We ran r2SCAN on LaLuSc2O6 (space group Pmc21) and found that its bulk elastic modulus is 173 GPa.

We ran r2SCAN on the (121) facet of forsterite (Mg2SiO4) and found that its specific surface energy is 1.53 J m-2.